Calculated properties

Calculations on the (001) surface of ZrBi3 in I4/mcm with r²SCAN+D4 yield a work function φ of 4.2 eV.
Calculations on the (100) surface of Hf2GeSi3 in Amm2 with r²SCAN yield a work function φ of 4.4 eV.
With r²SCAN, we obtain for a (111)-oriented surface of cubic LaIn₃ in Pm3̄m a work function φ of 3.6 eV.
Calculations on a (011̄5)-oriented surface of rhombohedral Y₂OsIr₃ in R3̄m with r²SCAN yield a work function φ of 3.8 eV.
With r²SCAN, we obtain for a (110)-oriented surface of cubic ScWRu₂ in Fm3̄m a work function φ of 4.3 eV.
With r²SCAN+rVV10, we obtain for a (0001)-oriented surface of rhombohedral BaSn₂Bi in R3̄m a work function φ of 3.1 eV.
Calculations on a (011̄3)-oriented surface of trigonal LaZr₂CN₂ in P3̄m1 with r²SCAN yield a work function φ of 2.1 eV.
Calculations on the (001) surface of Pt2Zn in P2/m with r²SCAN yield a work function φ of 5.5 eV.
With r²SCAN, we obtain for the (001) surface of Nb6O13 in C2/m a work function φ of 2.5 eV.
With r²SCAN, we obtain for a (001)-oriented surface of orthorhombic Nb₂Al₂GeSi in Pmma a work function φ of 4.0 eV.
With r²SCAN, we obtain for a (110)-oriented surface of tetragonal IrGe₂ in I4₁/acd a work function φ of 4.6 eV.
Calculations on a (151)-oriented surface of monoclinic Nd₅NSe₄ in C2/m with r²SCAN yield a work function φ of 2.5 eV.
With r²SCAN, we obtain for the (331) surface of NiGa2 in Fm-3m (no spin) a work function φ of 4.6 eV.
Calculations on the (10-11) surface of NiPdSb2 in P-3m1 (no spin) with r²SCAN+rVV10 yield a work function φ of 4.7 eV.
With r²SCAN+rVV10, we obtain for the (30-2) surface of Ti5Fe2Ru8Sn2Si3 in C2/m (no spin) a work function φ of 4.5 eV.
With r²SCAN, we obtain for a (001)-oriented surface of monoclinic SrCa₂Ni₃Ir₃ in C2 a work function φ of 2.3 eV.
Calculations on a (112)-oriented surface of tetragonal CaGdPt₂ in P4/mmm with r²SCAN yield a work function φ of 3.2 eV.
Calculations on a (110)-oriented surface of cubic Mg₃Co₂ in P4₁32 with r²SCAN yield a work function φ of 3.5 eV.
Calculations on a (112̄0)-oriented surface of rhombohedral Li₃Ta₈Co₈Ga₃Sn₅ in R3m (spin-paired calculation) with r²SCAN yield a work function φ of 4.0 eV.
With r²SCAN, we obtain for a (021)-oriented surface of orthorhombic YZr₂N in Cmmm a work function φ of 3.0 eV.
Calculations on a (100)-oriented surface of orthorhombic MnFe₂Al₂ in Cmmm with r²SCAN yield a work function φ of 4.6 eV.
Calculations on a (001)-oriented surface of beta′-YMg₇ with r²SCAN yield a work function φ of 3.7 eV.
With r²SCAN, we obtain for a (001)-oriented surface of monoclinic V₃AuC₂ in P2/m a work function φ of 4.5 eV.
Calculations on a (100)-oriented surface of orthorhombic Sr₂Ni₂SiP in Cmc2₁ (spin-paired calculation) with r²SCAN yield a work function φ of 1.4 eV.